Simulation summary

wurtzite GaN (P63mc), As on N's site, in the growth that favours it most, with chemical potentials relative to the elements of -0.9 eV for As and -1.3 eV for N | r²SCAN with HSE06 band edges (remark: not converged with the cell's size; the defect may not keep this charge in a larger cell; an unsure finite-size correction; not checked against measurements) | energy of formation for net charge +3 with the electron chemical potential at the VBM: 2.81 eV
zirconium oxide (ZrO2) (Pca21), point defect Cl_O, occupying 4a, 3 Zr + 1 O coordination at an average 2.23 Å, most favourable growth limit (Cl at -2.72 eV, O at -5.37 eV relative to the elements) | r²SCAN with HSE06 band edges + a polaron self-interaction correction (remark: not converged with the cell's size; not checked against measurements) | energy of formation for net charge 0 with the electron chemical potential at the VBM: 2.86 eV
ZnInGaO4 (R3m), Ag on In's site, with the pure elements as reservoirs | hybrid DFT (HSE06) (remark: not checked against measurements) | energy of formation for net charge -2 with the electron chemical potential at the VBM: 9.96 eV
cubic diamond (carbon), point defect Pt_i, Δμ_i = 0 for all elements, relative to the elemental phases | hybrid DFT (HSE06) (remark: a lower state may be missing; a hybrid suits this metal reservoir poorly; not checked against measurements) | energy of formation for net charge +2 with the electron chemical potential at the VBM: 20.45 eV
cubic indium sesquioxide, point defect Zn_i, dopant-favourable growth limit, μ_Zn − μ_Zn(elemental) = -0.21 eV | r²SCAN with HSE06 band edges + a hydrogenic model with r²SCAN's band mass (remark: a lower state may be missing; not checked against measurements) | energy of formation for net charge +1 with the electron chemical potential at the VBM: -0.63 eV | energy of formation for net charge 0 with the electron chemical potential at the VBM: 1.95 eV
Pb2ZrTiO6 (R3m), interstitial W, in the growth that favours it most, with chemical potentials relative to the elements of -2.56 eV for W | r²SCAN with HSE06 band edges (remark: a lower state may be missing; an unsure finite-size correction; not checked against measurements) | energy of formation for net charge +6 with the electron chemical potential at the VBM: -7.45 eV | defect formation energy at mid-gap: 4.19 eV
2H-molybdenum(IV) sulfide, point defect Pd_Mo, at the chemical-potential limit giving the lowest formation energy, Δμ(Pd) = -0.85 eV, Δμ(Mo) = -2.79 eV (elemental references) | r²SCAN+rVV10 with HSE06 band edges (remark: the defect may not keep this charge in a larger cell; not checked against measurements) | energy of formation for net charge -3 with the electron chemical potential at the VBM: 7.22 eV
monoclinic gallia, point defect H_i, dopant-favourable growth limit, μ_H − μ_H(elemental) = -0.71 eV | r²SCAN with HSE06 band edges + a hydrogenic model with r²SCAN's band mass (remark: a lower state may be missing; not checked against measurements) | energy of formation for net charge 0 with the electron chemical potential at the VBM: 1.95 eV
zincblende Ge0.5Si0.5 (F-43m), point defect Pt_Ge, at the chemical-potential limit giving the lowest formation energy, Δμ(Pt) = -1.38 eV, Δμ(Ge) = 0 eV (elemental references) | r²SCAN with HSE06 band edges (remark: not checked against measurements) | energy of formation for net charge +1 with the electron chemical potential at the VBM: 1.30 eV | energy of formation for net charge 0 with the electron chemical potential at the VBM: 1.51 eV | energy of formation for net charge -1 with the electron chemical potential at the VBM: 2.20 eV | energy of formation for net charge -2 with the electron chemical potential at the VBM: 3.28 eV | defect formation energy at mid-gap: 1.51 eV
4H-silicon carbide, point defect Bi_Si, at the 2b Wyckoff position, CN = 4 (C), d_avg = 1.89 Å, growth conditions most favourable for incorporation, Δμ(Bi) = 0 eV, Δμ(Si) = -0.59 eV, zero = pure element | r²SCAN with HSE06 band edges (remark: a lower state may be missing; not converged with the cell's size; not checked against measurements) | energy of formation for net charge +1 with the electron chemical potential at the VBM: 3.38 eV | energy of formation for net charge -1 with the electron chemical potential at the VBM: 9.88 eV | defect formation energy at mid-gap: 4.95 eV
magnesia (MgO) (Fm-3m), point defect As_Mg, at the chemical-potential limit giving the lowest formation energy, Δμ(As) = 0 eV, Δμ(Mg) = -3.64 eV (elemental references) | r²SCAN with HSE06 band edges (remark: not checked against measurements) | energy of formation for net charge +2 with the electron chemical potential at the VBM: -2.60 eV | energy of formation for net charge +1 with the electron chemical potential at the VBM: -0.51 eV | energy of formation for net charge 0 with the electron chemical potential at the VBM: 4.86 eV | energy of formation for net charge -1 with the electron chemical potential at the VBM: 10.62 eV | energy of formation for net charge -2 with the electron chemical potential at the VBM: 16.52 eV | defect formation energy at mid-gap: 2.76 eV
CuAu-ordered Ga0.5Al0.5As, point defect Hf_Al, ordered alloy, at the chemical-potential limit that minimizes the defect formation energy, μ_Hf = -2.08 eV and μ_Al = -1.03 eV referenced to the elements | r²SCAN with HSE06 band edges (remark: not converged with the cell's size; not checked against measurements) | energy of formation for net charge -1 with the electron chemical potential at the VBM: 4.49 eV
cristobalite-like germanium diselenide (I-42d), point defect O_i, dopant-favourable growth limit, μ_O − μ_O(elemental) = -2.4 eV | r²SCAN+rVV10 with HSE06 band edges (remark: a lower state may be missing; the guest may have taken a host atom's site; not checked against measurements) | energy of formation for net charge 0 with the electron chemical potential at the VBM: 1.60 eV | defect formation energy at mid-gap: 1.60 eV
tetragonal lead titanium oxide (P4mm), point defect Cr_i, dopant-favourable growth limit, μ_Cr − μ_Cr(elemental) = -2.1 eV | r²SCAN with HSE06 band edges (remark: a lower state may be missing; not checked against measurements) | energy of formation for net charge +3 with the electron chemical potential at the VBM: -2.08 eV | energy of formation for net charge +2 with the electron chemical potential at the VBM: -1.16 eV | energy of formation for net charge +1 with the electron chemical potential at the VBM: 1.84 eV | defect formation energy at mid-gap: 1.89 eV
Dy2O3 (Ia-3), Ga on Dy's site, on the 8a site with 6 O neighbours at a mean 2.28 Å, in the growth that favours it most, with chemical potentials relative to the elements of -3.89 eV for Ga and -7.83 eV for Dy | r²SCAN with HSE06 band edges + a polaron self-interaction correction (remark: the guest's 4f shell is frozen; not checked against measurements) | energy of formation for net charge +1 with the electron chemical potential at the VBM: 0.48 eV
hexagonal boron nitride, point defect Cr_i, dopant-favourable growth limit, μ_Cr − μ_Cr(elemental) = 0 eV | r²SCAN+rVV10 with HSE06 band edges (remark: a lower state may be missing; an unsure finite-size correction; not checked against measurements) | energy of formation for net charge +3 with the electron chemical potential at the VBM: -0.42 eV | energy of formation for net charge +2 with the electron chemical potential at the VBM: -0.60 eV
rutile (titania), point defect Ag_Ti, at the chemical-potential limit giving the lowest formation energy, Δμ(Ag) = 0 eV, Δμ(Ti) = -7.76 eV (elemental references) | r²SCAN with HSE06 band edges (remark: not checked against measurements) | energy of formation for net charge +1 with the electron chemical potential at the VBM: 2.80 eV | energy of formation for net charge 0 with the electron chemical potential at the VBM: 3.60 eV | energy of formation for net charge -1 with the electron chemical potential at the VBM: 4.59 eV | energy of formation for net charge -2 with the electron chemical potential at the VBM: 6.04 eV | energy of formation for net charge -3 with the electron chemical potential at the VBM: 7.90 eV | defect formation energy at mid-gap: 2.66 eV
zincblende cadmium(II) sulfide, point defect W_Cd, at the chemical-potential limit giving the lowest formation energy, Δμ(W) = 0 eV, Δμ(Cd) = -0.26 eV (elemental references) | r²SCAN with HSE06 band edges (remark: an unsure finite-size correction; not checked against measurements) | energy of formation for net charge +4 with the electron chemical potential at the VBM: -0.69 eV | energy of formation for net charge +3 with the electron chemical potential at the VBM: -0.59 eV
B-tantalum(V) oxide, point defect C_Ta, at the chemical-potential limit giving the lowest formation energy, Δμ(C) = -1.89 eV, Δμ(Ta) = -8.07 eV (elemental references) | r²SCAN with HSE06 band edges (remark: not checked against measurements) | energy of formation for net charge +3 with the electron chemical potential at the VBM: -0.74 eV | energy of formation for net charge +2 with the electron chemical potential at the VBM: 0.42 eV | energy of formation for net charge 0 with the electron chemical potential at the VBM: 3.26 eV | energy of formation for net charge -1 with the electron chemical potential at the VBM: 4.38 eV | defect formation energy at mid-gap: 2.01 eV
α-GeSe (Pnma), P on Ge's site, in the growth that favours it most, with chemical potentials relative to the elements of -0.06 eV for P and 0 eV for Ge | r²SCAN+rVV10 with HSE06 band edges (remark: not checked against measurements) | energy of formation for net charge +1 with the electron chemical potential at the VBM: 0.52 eV | energy of formation for net charge 0 with the electron chemical potential at the VBM: 1.57 eV | energy of formation for net charge -1 with the electron chemical potential at the VBM: 2.28 eV | defect formation energy at mid-gap: 1.20 eV
wurtzite cadmium selenide (P63mc), point defect Cr_Cd, at the chemical-potential limit giving the lowest formation energy, Δμ(Cr) = -0.02 eV, Δμ(Cd) = 0 eV (elemental references) | r²SCAN+rVV10 with HSE06 band edges (remark: not checked against measurements) | energy of formation for net charge +2 with the electron chemical potential at the VBM: 0.12 eV | energy of formation for net charge +1 with the electron chemical potential at the VBM: 0.21 eV | energy of formation for net charge 0 with the electron chemical potential at the VBM: 0.96 eV | energy of formation for net charge -1 with the electron chemical potential at the VBM: 2.88 eV | defect formation energy at mid-gap: 0.96 eV
zincblende aluminium phosphide, point defect W_i, dopant-favourable growth limit, μ_W − μ_W(elemental) = 0 eV | r²SCAN with HSE06 band edges (remark: a lower state may be missing; the defect may not keep this charge in a larger cell; an unsure finite-size correction; not checked against measurements) | energy of formation for net charge +4 with the electron chemical potential at the VBM: 2.70 eV
silicon-I, substitutional vanadium atom, Δμ_i = 0 for all elements, relative to the elemental phases | hybrid DFT (HSE06) (remark: not converged with the cell's size; a hybrid suits this metal reservoir poorly; not checked against measurements) | energy of formation for net charge 0 with the electron chemical potential at the VBM: 2.23 eV
rhombohedral antimony tritelluride (R-3m), point defect W_i, dopant-favourable growth limit, μ_W − μ_W(elemental) = 0 eV | r²SCAN+rVV10 with HSE06 band edges (remark: an unsure finite-size correction; a lower state may be missing; the defect may not keep this charge in a larger cell; not checked against measurements) | energy of formation for net charge +3 with the electron chemical potential at the VBM: 2.83 eV
rutile GeO2 (P42/mnm), interstitial Cl, in the growth that favours it most, with chemical potentials relative to the elements of -1.2 eV for Cl | r²SCAN with HSE06 band edges + a polaron self-interaction correction (remark: a lower state may be missing; not checked against measurements) | energy of formation for net charge 0 with the electron chemical potential at the VBM: 10.36 eV
HfZrO4 (P-1), Pb on Zr's site, an ordered alloy, in the growth that favours it most, with chemical potentials relative to the elements of -1.39 eV for Pb and -9.04 eV for Zr | r²SCAN with HSE06 band edges (remark: not checked against measurements) | energy of formation for net charge 0 with the electron chemical potential at the VBM: 1.14 eV | energy of formation for net charge -1 with the electron chemical potential at the VBM: 4.29 eV | energy of formation for net charge -2 with the electron chemical potential at the VBM: 7.25 eV | defect formation energy at mid-gap: 1.14 eV
β-silicon nitride, point defect B_i, dopant-favourable growth limit, μ_B − μ_B(elemental) = -0.51 eV | r²SCAN with HSE06 band edges (remark: a lower state may be missing; an unsure finite-size correction; not checked against measurements) | energy of formation for net charge +3 with the electron chemical potential at the VBM: 0.17 eV | energy of formation for net charge -3 with the electron chemical potential at the VBM: 19.05 eV
cubic yttrium(III) oxide (Ia-3), point defect Ba_Y, Wyckoff 8a site with 6 O neighbours, mean distance 2.28 Å, under the most favourable growth conditions, Δμ_Ba = -4.62 eV and Δμ_Y = -8.04 eV relative to the elemental phases | r²SCAN with HSE06 band edges + a polaron self-interaction correction (remark: not converged with the cell's size; not checked against measurements) | energy of formation for net charge 0 with the electron chemical potential at the VBM: 2.36 eV
α-aluminum trifluoride (R-3c), point defect C_F, at the chemical-potential limit giving the lowest formation energy, Δμ(C) = 0 eV, Δμ(F) = -5.04 eV (elemental references) | r²SCAN with HSE06 band edges (remark: an unsure finite-size correction; not checked against measurements) | energy of formation for net charge +3 with the electron chemical potential at the VBM: -5.17 eV | energy of formation for net charge +2 with the electron chemical potential at the VBM: -2.18 eV | energy of formation for net charge -3 with the electron chemical potential at the VBM: 32.70 eV
ordered Ga0.125Al0.875N (Cm), point defect Co_Ga, ordered alloy, at the chemical-potential limit that minimizes the defect formation energy, μ_Co = -0.12 eV and μ_Ga = -0.27 eV referenced to the elements | r²SCAN with HSE06 band edges (remark: not checked against measurements) | energy of formation for net charge +2 with the electron chemical potential at the VBM: 0.98 eV | energy of formation for net charge +1 with the electron chemical potential at the VBM: 1.46 eV | energy of formation for net charge 0 with the electron chemical potential at the VBM: 2.58 eV | energy of formation for net charge -1 with the electron chemical potential at the VBM: 5.01 eV | energy of formation for net charge -2 with the electron chemical potential at the VBM: 10.33 eV | defect formation energy at mid-gap: 2.39 eV
1T-hafnium disulphide, point defect C_S, at the chemical-potential limit giving the lowest formation energy, Δμ(C) = 0 eV, Δμ(S) = -1.57 eV (elemental references) | r²SCAN+rVV10 with HSE06 band edges (remark: not checked against measurements) | energy of formation for net charge +2 with the electron chemical potential at the VBM: 2.55 eV | energy of formation for net charge +1 with the electron chemical potential at the VBM: 3.12 eV | energy of formation for net charge 0 with the electron chemical potential at the VBM: 3.91 eV | energy of formation for net charge -1 with the electron chemical potential at the VBM: 4.58 eV | energy of formation for net charge -2 with the electron chemical potential at the VBM: 5.30 eV | defect formation energy at mid-gap: 3.44 eV
ordered In0.125Al0.875N (Cm), point defect Ni_Al, ordered alloy, 2a site coordinated by 4 N at an average distance of 1.91 Å, Δμ_Ni = -0.6 eV and Δμ_Al = -3.06 eV relative to the elemental phases | r²SCAN with HSE06 band edges (remark: not checked against measurements) | energy of formation for net charge +1 with the electron chemical potential at the VBM: 1.74 eV | energy of formation for net charge 0 with the electron chemical potential at the VBM: 2.42 eV | energy of formation for net charge -1 with the electron chemical potential at the VBM: 4.74 eV | energy of formation for net charge -2 with the electron chemical potential at the VBM: 9.10 eV | defect formation energy at mid-gap: 2.42 eV